DFT results

According to r²SCAN, Hf5Sb [C2/m] has a real part of the dielectric function at 633 nm of 0.91 and an imaginary permittivity ε″ at 633 nm of 22.
At the r²SCAN level, Rh3Zn8 [C2/m] shows a bare Drude plasma energy of 5.02 eV, a smallest principal Drude plasma energy ħω_p of 3.95 eV, an energy of the lowest plasmon mode of 15.29 eV, a −ε′/ε″ (633 nm) of 0.24, an absorptance averaged over the solar spectrum in the opaque limit of 40 % and a daylight transmittance of a 10 nm film of 33 %.
At the HSE level, CsGaTiO4 [Cm] shows a calculated direct band gap of 5.76 eV and a calculated fundamental gap including spin–orbit effects of 5.64 eV.
At the r2SCAN+rVV10 level, antimony-121 Mössbauer spectra of Ra3Mg2Sb4 [C2/m] shows an average isomer shift relative to InSb of 0.84 mm/s.
At the r²SCAN level, Pd5Cu6Au [Cmmm] shows an absorption cross section per unit volume of a small sphere in water from 400 to 700 nm of 20 μm²/μm³ and an absorption cross section per unit volume of a small sphere in water from 700 to 1350 nm of 4.6 μm²/μm³.
According to r2SCAN+rVV10, Ba2AuP2 [C2/m] has an elastic modulus c46 of 1.9 GPa.
According to r2SCAN+rVV10, bismuth-II has an average Bi Bader charge of 0.00 e.
According to r²SCAN, ScWFe4 [F-43m] has an absorption cross section per unit volume of a small sphere in water from 400 to 700 nm of 11 μm²/μm³ and an absorption cross section per unit volume of a small sphere in water from 700 to 1350 nm of 2.8 μm²/μm³.